Task: estimate the r2SCAN result for Ba replacing Rb in RbLiTe in P4/nmm (1-in-16 replacement).
Answer: substitution energy E$_{sub}$ 0.67 eV

Q: What does mBEEF give for rock salt titanium mononitride in Fm$\bar{3}$m?
A: The density of states N(E) averaged over approximately E$_{F}$ ± 0.4 eV is 0.408 states/eV per atom.

Q: What does TM give for the (11$\bar{2}$0) facet of ZrTi$_{2}$Pt$_{3}$Si$_{3}$ in P3m1 (4.2 Å slab) (remark: doubtful: it includes the strain energy of another functional's geometry)?
A: The surface energy per unit area is 2.23 J m-2.

Q: What does LDA give for Y$_{3}$Sc$_{5}$C$_{2}$N$_{2}$S$_{4}$ in Cm (remark: doubtful: it includes the strain energy of another functional's geometry)?
A: The formation enthalpy is -1.86 eV/atom.

Q: What does r2SCAN give for La5Zn3 in P4/mmm?
A: The unit cell dimension a is 3.831 Å and the cell length c is 15.73 Å.

Task: estimate the LDA result for the (10$\bar{1}$0) facet of MnAl$_{5}$ in P$\bar{6}$2m (16.2 Å slab).
Answer: electron work function 3.94 eV

Task: estimate the r2SCAN+rVV10 result for Co$_{2}$Ni in I4$_{1}$/amd.
Answer: density of states N(E) averaged over approximately E$_{F}$ ± 0.4 eV 0.864 states/eV per atom, spin polarisation of the electronic states near the Fermi level -68.75 % and maximum local spin moment 1.995 Bohr magnetons

Q: What does MACE-MPA-0 (machine-learned potential) give for Sc substituting for Mo in TaWMo2Se8 in Imm2 (1 in 4) (remark: doubtful: it includes the strain energy of another functional's geometry)?
A: The substitution energy E$_{sub}$ is -0.75 eV.

Q: What does PBEsol give for a neutral vacancy on the Ge sublattice (3-fold site) in SnGe$_{6}$S$_{3}$Te$_{4}$ in Cm (periodic cell with 28 atoms)?
A: The average outward movement of the atoms coordinating the defect site is 0.030 Å and the largest displacement of a host atom is 0.310 Å.

Task: estimate the r2SCAN result for MoRh$_{2}$Co in I4/mmm.
Answer: V/N 13.5 Å³ per atom

Task: estimate the r2SCAN result for the (010) surface of SrTeO4 in P2/c (18.1 Å film).
Answer: surface energy per unit area 0.48 J m-2

Task: estimate the r2SCAN+rVV10 result for CrGa$_{2}$S$_{4}$ in P$\bar{3}$m1.
Answer: density of states N(E) averaged over approximately E$_{F}$ ± 0.2 eV 0.520 states/eV per atom, spin polarisation of the electronic states near the Fermi level 76.84 %, maximum local spin moment 3.493 Bohr magnetons and orbital contribution to the magnetic moment of the most magnetic element -0.019 Bohr magnetons

Q: What does r2SCAN give for La replacing Sr in Sr$_{3}$Rh$_{2}$Zn in R$\bar{3}$c (1-in-12 replacement)?
A: The substitution energy E$_{sub}$ is -0.82 eV.

Task: estimate the HISS result for the (010) facet of BaVSn$_{2}$F$_{8}$ in P$\bar{1}$ (11.0 Å slab).
Answer: ionisation energy 5.07 eV

Task: estimate the HSE06 result for Pb substituting for Ge in LaPd2GeSb in Cmme (1 in 6).
Answer: substitution energy E$_{sub}$ 0.85 eV

Q: What does evGW0@r2SCAN give for KHS (potassium bisulfide) in Pmc2$_{1}$?
A: The median photon energy of the optical transitions is 11.58 eV.